Calculated properties

A15 Nb3Pt by DFT (r2SCAN) (remark: doubtful) -> N(E) within ~0.4 eV of EF 0.973 states/eV per atom
hcp Co in P63/mmc by DFT (r2SCAN) -> magnetic moment 1.76 Bohr magnetons per atom; vs experiment: saturation moment per atom 1.7 μB (hcp)
AuCu3-type LuPd3, Pt-for-Pd substitution (Pt_Pd), 1/24 substitution by DFT-PBEsol -> unit-cell parameter a 4.018 Å, average nearest-neighbor distance at the 12-coordinate dopant site 2.841 Å, per-atom volume change ΔV/V0 0.030 %
IrCuAl2, (110) film, about 8 Å thick, with Co for the outermost Al by DFT-PBEsol -> N(E) within ~0.2 eV of EF 1.020 states/eV per atom, spin polarization P close to the Fermi level -39.57 %, largest local spin magnetic moment μ_spin 1.729 μ_B
SnSb2Te4 in R-3m, sheet, 2 layers by rev-vdW-DF2 -> energy of cleavage 0.36 J m⁻²
FeSb2 in Pnnm, (001) surface, 7.8 Å film by DFT (r2SCAN) (remark: doubtful) -> N(E) within ~0.2 eV of EF 0.696 states/eV per atom
L12 VPt3 by DFT-PBE -> N(E) within ~0.4 eV of EF 0.999 states/eV per atom, spin polarization P close to the Fermi level 66.04 %, largest local spin magnetic moment μ_spin 1.718 μ_B; vs experiment: VPt3 (phase not stated): ordered moment 1 μB (for V, 1.7 K, atomically ordered)
Hf2SSe2Te in P3m1, neutral missing Se atom (v_Se) (site 1 of 2), 24-atom simulation cell by DFT-PBE (remark: doubtful) -> N(E) within ~0.4 eV of EF 0.377 states/eV per atom
ordered Rb2Se0.25S0.75 in Pm-3m by DFT-PBE -> E_f -1.03 eV per atom
In6GaAlN8 in P3m1, neutral interstitial Ga (Ga_i), 32-atom simulation cell by DFT (LDA) -> largest host-atom relaxation distance 0.165 Å
Fe, (110) film, about 11 Å thick, with Ir for the outermost Fe by DFT (LDA) -> calculated band-gap energy 0.00 eV
β-Ga2O3 in C2/m, (100) surface, 11.9 Å film by DFT (LDA) -> calculated band-gap energy 2.16 eV; vs experiment: bulk Ga2O3 (β, C2/m): optical gap 4.7 eV (single crystal, (100) face, UV transmission)
Co3NiSiGe in Pm by DFT (r2SCAN) -> magnetic moment 0.41 Bohr magnetons per atom
GaAlO3 in R32, neutral missing Al atom (v_Al), 40-atom simulation cell by revPBE+D3 -> net spin magnetic moment per cell 3 μ_B, largest local spin magnetic moment μ_spin 0.243 μ_B
YHg in Pm-3m, (110) surface, 13.0 Å film by optB88-vdW -> E_vac − EF 3.80 eV
Mn3Sn in P63/mmc by DFT (LDA) -> magnetic moment 1.47 Bohr magnetons per atom
ordered Zr0.5Ti0.5N in P3m1, Nb-for-Zr substitution (Nb_Zr), 1/9 substitution by DFT-PBEsol -> substitutional energy 1.00 eV
CsPbICl2 in P4/mmm by hybrid DFT (HSE06) -> calculated band-gap energy 2.25 eV
AuIn4 in I4/mmm by DFT-PBEsol -> N(E) within ~0.4 eV of EF 0.404 states/eV per atom
(010)-oriented ordered Sc0.8Al0.2N surface in Immm, 6.7 Å thick film by DFT-PBE (remark: doubtful: it includes the strain energy of another functional's geometry) -> E_surf 1.10 J m⁻²
SnGe2Sb2Te6 in Cm, Bi substituting for Ge (site 1 of 2), 1 in 6 by DFT (LDA) (remark: doubtful: it includes the strain energy of another functional's geometry) -> substitutional energy 0.17 eV
α′-Ag3In in Pm-3m, Au-for-Ag substitution (Au_Ag), 1/24 substitution by DFT (r2SCAN) -> substitutional energy -0.29 eV
TiAsCl in P3m1 by PBE+D3(BJ) (remark: without LO-TO splitting) -> highest optical phonon frequency at Γ 320 cm⁻¹
Mg3SSeTe in P3m1, Cd substituting for Mg (next to 1 S and 3 Se), 1 in 12 by DFT-PBEsol -> unit-cell parameter a 4.244 Å, cell parameter along the c axis 10.48 Å, average nearest-neighbor distance at the 4-coordinate dopant site 2.617 Å, per-atom volume change ΔV/V0 0.630 %
InNbP2Br2 in Pm, free-standing 2D crystal, thickness 1 layer by PBE+D3(BJ) -> electron affinity χ 5.38 eV
BaCu2As2 in I4/mmm, (100) surface, 4.2 Å film by rev-vdW-DF2 -> calculated band-gap energy 0.00 eV
W2MoGe2Si4 in Cm by WC -> N(E) within ~0.4 eV of EF 0.178 states/eV per atom
ZrSnS4 in P2/m, sheet, 4 layers by PBE+D3(BJ) (remark: doubtful: the gap is so narrow that the bands may be crossed or inverted) -> calculated band-gap energy 0.07 eV
SbVO4 in P4/nbm by hybrid DFT (HSE06) -> calculated band-gap energy 0.72 eV
Pb2HfTiO6 in P4mm, neutral interstitial O (O_i), 30-atom supercell, referenced to the pure elements by MACE-MPA-0 (machine-learned potential) -> energy of formation 1.17 eV
Rh3Ir in Pmm2 by DFT-PBE -> calculated band-gap energy 0.00 eV
(010)-oriented CoAuSi2 surface in Pmn2_1, 16.4 Å thick film by DFT-PBE -> E_vac − EF 4.83 eV